{"compound": "bare (010) surface of NiSi (space group Pnma, b < a and b < c)", "system": "surface Ni atom (bonded to 5 Si, and to Mg of the adsorbate; 0.1 Å below the adsorbate-free surface's top heavy atom) beside intact adsorbed MgCp2, θ = 0.89 nm⁻²", "method": "PBEsol ΔSCF on r²SCAN+rVV10 geometries", "remark": "its lab check passed, but had no case like this; the thin slab distorts; the surface is metastable, as it has a lower form; partly dissociated, with a bond stretched by over 18%; at best metastable, as a reacted form is lower", "Ni 2p3/2 binding energy shift relative to the substrate peak [eV]": -0.54}
{"compound": "Si(100)(2×1)-H, one H atop each dimer atom", "system": "etch step F2(g) → F (on a further Si and a further Si) + F (on the site's own Si), with the surface's Si-Si parted (the first reaction of F2 near the Si-Si dimer bond of (*Ge)2(*SiH)SiH; Ge in place of two of the site's Si neighbours), lateral cell area of 1.18 nm²", "method": "r²SCAN+rVV10", "remark": "this method missed its lab check on barriers; another bond may react more easily; no saddle was found", "activation energy from the initial state [eV]": 0.00}
{"compound": "process S(O)2(OH)(OOH) + Si(OH)2(SiH3)2 → H2SO4 + Si(OH)2(SiH3)(OSiH3) in the aqueous phase", "system": "un-ionized molecules at 1 M in pure water, without explicit solvation", "method": "ωB97M-V/SMD//B3LYP-D4", "remark": "checked against only a few measurements", "ΔG of reaction (25 °C) [kJ/mol]": -568.3, "electronic reaction energy [kJ/mol]": -572.9}
{"compound": "aqueous-phase scission of the silicon–oxygen bond in SiF3-OSi(OH)F2 (a molecular model for SiO2) by HF", "system": "associative pathway, 3 additional explicit waters, etchant concentration 1 mol/L", "method": "ωB97M-V/C-PCM//B3LYP-D4", "remark": "this method missed its lab check", "activation free energy at 25 °C (largest rise from the reactants or any earlier minimum) [kJ/mol]": 29.8, "base-10 logarithm of the per-bond Eyring rate in s⁻¹ at 25 °C and an etchant concentration of 1 mol L⁻¹": 7.6}